Computed values

formula; symmetry; case; method; remark; result
V4C3; Cmmm; neutral C interstitial, 28-atom cell; PBEsol; -; density of states within about 0.4 eV of the Fermi level 0.521 states/eV per atom
RhKF₆; R-3m, rhombohedral; (11-20) slab, film thickness 3.8 Å; BLYP; doubtful: it includes the strain energy of another functional's geometry; surface energy 0.10 J/m²
GaFe₂Ti₃; P4/mmm, tetragonal; (110) slab, film thickness 4.1 Å; r²SCAN; -; density of states within about 0.2 eV of the Fermi level 0.849 states/eV per atom
Al₁₀Ba₇; R-3m, rhombohedral; -; BEEF-vdW; -; density of states within about 0.4 eV of the Fermi level 0.492 states/eV per atom